DFT results

Formula  Space group  Functional  Calculated least direct gap [eV]  Calculated band gap with spin-orbit coupling [eV]
HgGa2Br6  C2/c  r2SCAN+rVV10  1.09  1.06